Computed values

The Mg(Al) defect (site 3 of 5) in trigonal InAl₅N₆ (P3m1) (site fraction 1/20) was studied in DFT (PBE) (remark: doubtful: it includes the strain energy of another functional's geometry), where its substitution energy E_sub equals 2.92 eV. Within DFT (PBEsol), a (112̄0)-oriented surface of rhombohedral lithium metaniobate (R3c) (t_film = 10.3 Å) is found to have a mean nearest-neighbor separation of 1.878 Å, a separation of the film's two opposite outermost atomic planes of 9.624 Å and a shortest interatomic distance of 1.767 Å. A B atom occupying a Zn lattice site in ZnCdMg2O4 (Pmm2) (1 in 4) was studied in r2SCAN+D4 (remark: doubtful), where its total spin magnetic moment of the cell equals 0.402 μ_B and its highest spin magnetic moment among all atomic sites equals 0.022 μ_B. Within r2SCAN+rVV10, a (0001)-oriented surface of hexagonal Mn₃Sn (P6₃/mmc) (t_film = 6.4 Å) is found to have a magnetization M of 2.45 μB per atom. A (110)-oriented surface of B1 lead monosulfide (t_film = 10.6 Å) was studied in DFT (PBE), where its ionization potential equals 4.35 eV. Measurements on PbS (Fm-3m) find an ionisation energy of 5 eV (photoemission threshold). tetragonal Mg₃H₂Cl₄ (I4/mmm) was studied in DFT (PBE), where its electron effective mass equals 0.65 m₀. The W(Ti) defect in C54-titanium disilicide (site fraction 1/12) was studied in r2SCAN meta-GGA, where its electronic DOS in a window of about ±0.4 eV centered on the Fermi energy equals 0.302 states/eV per atom. The neutral Cᵢ defect in hexagonal ScBC (P6₃/mmc) (24-atom supercell, elemental reference states) was studied in SevenNet-0 (machine-learned potential), where its formation energy equals 2.92 eV. triclinic La₈O₄Se₃S₅ (P1) was studied in PBE+D3(BJ) (remark: doubtful), where its hole effective mass (harmonic mean over directions) equals 0.829 m₀. orthorhombic TiVGeSi₃ (C222) was studied in DFT (PBE), where its electronic DOS in a window of about ±0.4 eV centered on the Fermi energy equals 0.370 states/eV per atom. A (101)-oriented surface of tetragonal BaMn₂P₂ (I4/mmm) (t_film = 3.6 Å) was studied in vdW-DF-C09 (remark: doubtful: it includes the strain energy of another functional's geometry), where its surface formation energy equals 1.67 J/m2. rhombohedral W₃Mn (R3̄m) was studied in DFT-LDA, where its electronic DOS in a window of about ±0.2 eV centered on the Fermi energy equals 0.806 states/eV per atom, its average Fermi velocity equals 4.675 10⁵ m/s, its spin polarization P close to the Fermi level equals 30.66 % and its highest spin magnetic moment among all atomic sites equals 1.260 μ_B. The Pb(Li) defect in tetragonal lithium hydride (LiH) (I4/mmm) (biaxial ε∥ = -1% on (001), doping level 1/27) was studied in DFT (PBEsol) (remark: doubtful), where its total spin magnetic moment of the cell equals 0.217 μ_B and its highest spin magnetic moment among all atomic sites equals 0.039 μ_B. AgCu2Sn (Ama2) was studied in DFT (PBE), where its formation energy from the elements equals 0.05 eV atom⁻¹. A 2D sheet of BiSbOS₂ was studied in DFT (PBEsol) (remark: doubtful), where its electron affinity equals 3.22 eV. trigonal NbMoCN (P3m1) was studied in PW91 (remark: doubtful: it includes the strain energy of another functional's geometry), where its formation energy from the elements equals -0.55 eV atom⁻¹. monoclinic ordered W₀.₅Mo₀.₅O₂ (Cm) was studied in PBE+D3(BJ) (remark: without LO-TO splitting), where its maximum zone-center phonon frequency (no LO-TO splitting) equals 710 cm^-1. Within DFT (PBE), a (010)-oriented surface of monoclinic ordered MgS₀.₅Te₀.₅ (Cm) (t_film = 6.5 Å) is found to have a mean nearest-neighbor separation of 2.505 Å, a separation of the film's two opposite outermost atomic planes of 4.971 Å and a shortest interatomic distance of 2.371 Å. Within MACE-MPA-0 (machine-learned potential), a neutral Ga vacancy (next to 2 As and 2 P) in InGa3P2As2 (Pmm2) (under +1% of biaxial strain in the (001) plane ({001} on the underlying tetragonal axes), 32-atom cell, from the pure elements) is found to have a formation energy of 2.60 eV. A (001)-oriented surface of tetragonal ordered Zr₀.₂Ti₀.₈N (I4/m) (t_film = 6.5 Å) was studied in DFT (PBEsol), where its electronic DOS in a window of about ±0.2 eV centered on the Fermi energy equals 0.441 states/eV per atom. hexagonal Hf₃P₂S₃ (P6̄2m) was studied in r2SCAN meta-GGA, where its volume equals 19.5 A^3/atom. Within DFT (PBE), Ga2Al3As2P3 (Cm) is found to have a hole effective mass (harmonic mean over directions) of 0.355 m₀ and a frequency of the highest optical mode at Γ in the computed cell of 426.2 cm^-1. Within DFT (PBE), the Mo(Ti) defect in tetragonal titanium(III) nitride (TiN) (I4/mmm) (biaxial ε∥ = +2.25% on (001), doping level 1/16) is found to have an electronic DOS in a window of about ±0.4 eV centered on the Fermi energy of 0.458 states/eV per atom. The (110) surface of YAl2N3 (Cmc21) (5.0 Å film) was studied in DFT (PBEsol), where its mean nearest-neighbor separation equals 1.899 Å, its separation of the film's two opposite outermost atomic planes equals 3.826 Å and its shortest interatomic distance equals 1.832 Å. Within DFT (PBEsol), trigonal CdZn₅O₆ (P3m1) is found to have a cell parameter a of 3.268 Å and a c of 16.10 Å. jacobsite (Fe₂MnO₄) was studied in DFT (PBEsol) (remark: not the ground state), where its electronic DOS in a window of about ±0.4 eV centered on the Fermi energy equals 0.744 states/eV per atom, its spin polarization P close to the Fermi level equals -70.60 % and its highest spin magnetic moment among all atomic sites equals 3.975 μ_B. As measured, it has an ordered moment of 4.6 μB (spinel, powder, for Mn, 4.2 K, mean over tetrahedral A site, about 81% Mn, rest Fe, neutron diffraction). Within DFT (PBEsol), MgCdZn2O4 (Pm) is found to have a cell parameter a of 5.674 Å, a cell parameter along the b axis of 3.318 Å and a c of 5.725 Å. A (100)-oriented surface of tetragonal SrPd₂As₂ (I4/mmm) (t_film = 8.7 Å) was studied in DFT-LDA (remark: doubtful), where its electronic DOS in a window of about ±0.2 eV centered on the Fermi energy equals 0.398 states/eV per atom. monoclinic Ag₂CuSn (Pm) was studied in DFT (PBEsol), where its shortest interatomic distance equals 2.703 Å. Within DFT (PBEsol), rhombohedral InBAs₂ (R3m) is found to have a cell parameter a of 3.796 Å, a c of 19.57 Å, a volumetric mass density of 5.621 g/cm³, a mean nearest-neighbor separation of 2.223 Å and a shortest interatomic distance of 2.045 Å. Within revTPSS, a (110)-oriented surface of orthorhombic LiNO₂ (Imm2) (t_film = 13.9 Å) (remark: doubtful: it includes the strain energy of another functional's geometry) is found to have a surface formation energy of 0.07 J/m2. Within r2SCAN meta-GGA, a (110)-oriented surface of tetragonal MnCoAl₂ (P4/mmm) (t_film = 5.9 Å) is found to have a magnetization M of 1.02 μB per atom.